Computed values

[PBEsol on r2SCAN geometries] CdTe in F-43m, 1/2[110](001) slip, interplanar spacing 1.64 Å at the slip plane (remark: not checked against measurements): unstable SFE with both in-plane and out-of-plane relaxation = 886 mJ/m²